WN (P63mc), (10-10) surface, 5.0 Å film / PBEsol / E<sub>surf</sub> 1.4 J/m2
Sc<sub>2</sub>Pb (P6<sub>3</sub>/mmc), (10-10) surface, slab thickness = 4.4 Å / PBE / E<sub>surf</sub> 1.0 J/m2
Cu<sub>2</sub>Al<sub>3</sub> (P-3m1), (0001) surface, slab thickness = 5.0 Å / EAM (force field) / E<sub>surf</sub> 1.0 J/m2
ordered TiGe<sub>0.5</sub>Si<sub>1.5</sub> (C2), (100) surface, slab thickness = 6.4 Å / SevenNet-0 (machine-learned potential) / E<sub>surf</sub> 1.3 J/m2
hexagonal Na<sub>3</sub>Sb, (0001) surface, slab thickness = 9.5 Å / MACE-MPA-0 (machine-learned potential) / E<sub>surf</sub> 0.2 J/m2
LaYO<sub>3</sub> (P3m1), (11-20) surface, slab thickness = 7.6 Å / BLYP (remark: doubtful: it includes the strain energy of another functional's geometry) / E<sub>surf</sub> 0.9 J/m2
ordered Sb<sub>2</sub>S<sub>1.5</sub>Te<sub>1.5</sub> (C2/m), (010) surface, slab thickness = 8.2 Å / LDA / E<sub>surf</sub> 0.4 J/m2
orthorhombic CrB, (001) surface, slab thickness = 10.1 Å / PBEsol / E<sub>surf</sub> 4.3 J/m2
α-NaHg, (001) surface, slab thickness = 8.0 Å / PET-OMat-S (machine-learned potential) / E<sub>surf</sub> 0.2 J/m2
Pb<sub>3</sub>S<sub>2</sub>Se (P-3m1), (11-20) surface, slab thickness = 4.3 Å / PET-MAD-S 1.6 (machine-learned potential) / E<sub>surf</sub> 0.2 J/m2
orthorhombic Mo<sub>2</sub>C, (010) surface, slab thickness = 6.1 Å / SevenNet-l3i5 (machine-learned potential) / E<sub>surf</sub> 2.9 J/m2
Sn<sub>3</sub>Te<sub>2</sub> (P2<sub>1</sub>/m), (010) surface, slab thickness = 4.0 Å / MACE-MPA-0 (machine-learned potential) / E<sub>surf</sub> 0.1 J/m2
TaWSi<sub>4</sub> (C2/m), (100) surface, slab thickness = 4.0 Å / r2SCAN (remark: doubtful: it includes the strain energy of another functional's geometry) / E<sub>surf</sub> 2.3 J/m2
LaSiGeTaO8 (I-4m2), (100) surface, 3.5 Å film / r2SCAN / E<sub>surf</sub> 1.0 J/m2
ordered In<sub>0.5</sub>Ga<sub>0.5</sub>As (P3m1), (11-20) surface, slab thickness = 8.4 Å / SevenNet-l3i5 (machine-learned potential) / E<sub>surf</sub> 0.4 J/m2
CsCl (Pm-3m), (110) surface, slab thickness = 11.2 Å / PBE (remark: doubtful: it includes the strain energy of another functional's geometry) / E<sub>surf</sub> 0.1 J/m2